Formula & Symmetry & Method & Result \\
\hline
Cu4 Ga1 Y5 & P4/mmm, tetragonal & DFT-PBEsol & elastic stiffness coefficient c33 117.5 GPa; elastic stiffness coefficient c44 41.62 GPa; ν_VRH 0.288; speed of sound (longitudinal, polycrystalline) 4.516 km/s; polycrystalline transverse sound velocity 2.463 km/s; Debye temperature Θ_D from the average sound velocity 299.1 K \\
Mo1 Ni3 & P63/mmc, hexagonal & DFT-PBEsol & elastic stiffness coefficient c33 454.8 GPa; elastic stiffness coefficient c44 82.98 GPa; ν_VRH 0.323; speed of sound (longitudinal, polycrystalline) 6.306 km/s; polycrystalline transverse sound velocity 3.224 km/s; Debye temperature Θ_D from the average sound velocity 476.8 K \\
ZrTiNb2N4 & P3m1 & DFT-PBEsol & elastic stiffness coefficient c33 603.4 GPa; elastic stiffness coefficient c44 123.0 GPa; ν_VRH 0.276; speed of sound (longitudinal, polycrystalline) 8.303 km/s; polycrystalline transverse sound velocity 4.621 km/s; Debye temperature Θ_D from the average sound velocity 700.1 K \\
Ca3 La4 & I4/mmm, tetragonal & DFT-PBEsol & elastic stiffness coefficient c33 33.36 GPa; elastic stiffness coefficient c44 18.97 GPa; ν_VRH 0.267; speed of sound (longitudinal, polycrystalline) 3.010 km/s; polycrystalline transverse sound velocity 1.697 km/s; Debye temperature Θ_D from the average sound velocity 168.8 K \\
ordered Hf0.5Zr0.5N & P-6m2, hexagonal & hybrid DFT (HSE06) & elastic stiffness coefficient c33 592.9 GPa; elastic stiffness coefficient c44 126.1 GPa; ν_VRH 0.242 \\
Ga3 V1 Zn3 & R-3m, rhombohedral & DFT (LDA) & elastic stiffness coefficient c33 224.2 GPa; elastic stiffness coefficient c44 59.54 GPa; ν_VRH 0.250; speed of sound (longitudinal, polycrystalline) 5.441 km/s; polycrystalline transverse sound velocity 3.142 km/s; Debye temperature Θ_D from the average sound velocity 423.9 K \\
ordered Nb3Mo3PbSi0.5Ge0.5 & R3, rhombohedral & DFT-PBEsol & elastic stiffness coefficient c33 325.6 GPa; elastic stiffness coefficient c44 113.1 GPa; maximum phonon frequency at Γ (simulation cell) 283.8 1/cm; mixing enthalpy with respect to R3 Nb3Mo3PbGe and R3 Nb3Mo3PbSi -0.746 meV atom⁻¹; ν_VRH 0.293; speed of sound (longitudinal, polycrystalline) 5.787 km/s \\
ordered Hf0.25Zr0.5Ti0.25N & P-6m2, hexagonal & DFT-PBEsol & elastic stiffness coefficient c33 575.1 GPa; elastic stiffness coefficient c44 114.6 GPa; ν_VRH 0.257; speed of sound (longitudinal, polycrystalline) 7.427 km/s; polycrystalline transverse sound velocity 4.249 km/s; Debye temperature Θ_D from the average sound velocity 630.2 K \\